Calculated properties

Crystal  Space group  Case  Functional  Remark  Result
V_O near the a-Al2O3/1L-WSe2 interface  -  3-coordinated site (all Al) in amorphous Al2O3, 2.1 Å away from interface 1  HSE06+D3(BJ)  one site in one model; not converged with the cell's size; a lower structure may be missing; this method missed its lab check  transition level above valence band of monolayer WSe2 (+2/0) 1.68 eV; transition level below conduction band of monolayer WSe2 (+2/0) 0.07 eV; transition level above valence band of amorphous Al2O3 (+2/0) 4.06 eV; transition level below conduction band of amorphous Al2O3 (+2/0) 1.38 eV
dried amorphous SiO2 surface with strained, exposed Si and a free OH density of 1.4 nm⁻²  -  C atom (in C6H16NSi; bonded to 3 H and C; one of 4 alike) of reacted SiH3(NiPr2) (split into C6H16NSi (on O) and H (on Si)), θ = 0.69 nm⁻²  PBEsol ΔSCF on r2SCAN+rVV10 geometries  not checked against measurements; one small patch, and a learned potential made the glass; the surface is metastable, as it has a lower form; other products may be lower  core-level C 1s binding-energy shift (relative to C bonded to 3 H and C in gaseous SiH3(NiPr2)) -0.29 eV
(111)A-oriented GaAs with a clean 2×2 surface  -  reaction H2S(g) → SH* + H* (dissociative adsorption; SH goes to the Ga atom and H to the As atom) at two bonded surface atoms (bare Ga and bare As), 1.66 nm² slab cell  rev-vdW-DF2//r2SCAN+rVV10  not checked against measurements  adsorption energy before reaction (negative if bound) -0.36 eV; reaction energy (from the separated reactants to the product) -0.45 eV
TiN(111), with a full layer of NH in the places of the next N  -  F atom (in F4S, which has no bond to the surface; bonded to S; accepting an H bond from N; one of 2 alike) of reacted SF6 (split into F4S (with no bond to the surface) and 2 × F (on Ti)), coverage 1.08 per nm²  RPBE ΔSCF on r2SCAN+rVV10 geometries  not checked against measurements; an idealized termination; other products may be lower; a charge-transfer final state, so the main line may lie higher  core-level F 1s binding-energy shift (relative to F bonded to S in gaseous SF6, after adding the adsorbate-free surface's work function) -6.96 eV
gaseous PtCl2(PMe3)⁻  -  doublet, anion of: dichloro(trimethylphosphine)platinum  ωB97X-D3(BJ)  -  Hirshfeld charge on the Pt atom -0.03 e; least positive Hirshfeld charge on one Cl atom -0.50 e; most positive Hirshfeld charge on one Cl atom -0.46 e; Hirshfeld charge on the trimethylphosphine ligand -0.01 e; Hirshfeld spin population on the Pt atom 0.70; lowest Hirshfeld spin population on one Cl atom 0.05
rhodium monosilicide  Pnma  Zn in solid solution, rich limits from the elemental reference phases or the onset of spontaneous vacancy formation, neglecting secondary compound phases  RPBE on r2SCAN geometries  not checked against measurements  equilibrium activation energy of diffusion as an interstitial, from its most stable site (Rh-rich) 2.94 eV; equilibrium activation energy of diffusion as an interstitial, from its most stable site (Si-rich) 2.35 eV
CH4 adsorbed on monolayer MoSe2 (freestanding)  -  non-dissociative adsorption, θ = 0.66 nm⁻²  r2SCAN+rVV10  -  net Bader charge on the adsorbate -0.01 e; vacuum level shift on adsorption -0.02 eV
bixbyite diindium trioxide  -  vacancy-Mo pair (Va_{In}–Mo_{In}), ground-state configuration in each charge state  hybrid DFT (HSE06)  not checked against measurements  change in formation energy at a hydrostatic volume change of -1.5% (charge 0) -9 meV; change in formation energy at a hydrostatic volume change of +1.5% (charge 0) -14 meV; change in formation energy at -2% biaxial strain in the (001) plane in the most favourable orientation (charge 0) -115 meV; change in formation energy at +2% biaxial strain in the (001) plane in the most favourable orientation (charge 0) -150 meV; change in formation energy at -1% strain under uniaxial stress along [110] in the most favourable orientation (charge 0) -36 meV; change in formation energy at +1% strain under uniaxial stress along [110] in the most favourable orientation (charge 0) -24 meV